DFT results

1. a-InGaZnO₄ (low density, 4.75 g/cc), O atom (bonded to 2 Ga and 1 Zn; 3.71 Å from the defect) at interstitial H (charge +1; as a hydroxyl; nearest metals Ga at 2.4 Å, In at 2.7 Å, Ga at 3.3 Å, Zn at 3.5 Å and Ga at 3.7 Å): r²SCAN (remark: not checked against measurements; a learned potential made the glass; without the cell's charged background, about 0.2 eV higher per unit of positive charge; with the core hole its sign may differ) initial-state O 1s binding-energy shift (relative to its element's mean in the defect-free film) 0.62 eV, initial-state O 1s binding-energy shift (relative to the same atom without the defect) 0.15 eV
2. amorphous SiO₂ with 4.1 OH groups/nm², surface Si atom (bonded to 3 O, and to O of the adsorbate; 1.8 Å below the adsorbate-free surface's top heavy atom) beside the adsorbed product of the step OH* + CF3COOH → O2CCF3* + H2O, coverage 0.69 per nm²: HSE06 ΔSCF on r2SCAN+rVV10 geometries (remark: its lab check passed, but had no case like this; one small patch, and a learned potential made the glass; the surface is metastable, as it has a lower form; the product may have lower forms) core-level Si 2p3/2 binding energy (from the vacuum level of the adsorbate-free surface, calibrated to one measured line) 109.39 eV, core-level Si 2p3/2 binding-energy shift (relative to the substrate's own line) 0.48 eV